crystal & system & method & remark & E$_{a}$,des of the gaseous product at 250 °C (Arrhenius) [eV] & log10(k$_{des}$/s⁻¹) of the gaseous product at 250 °C \\
\hline
amorphous TiO2 with 4.1 OH per nm² & reaction C5H7O2* + H* → Hacac at a full inhibitor layer of acetylacetone (enol) (bound by Hacac + OH* → C5H7O2* + H2O; 2.0 per nm²), 1.46 nm² cell & transition-state theory on HSE06-D3(BJ)//r²SCAN+rVV10 & r2SCAN+rVV10 missed its lab check on layers' densities and losses; one patch of a glass that a learned potential made & 1.51 & 3.5 \\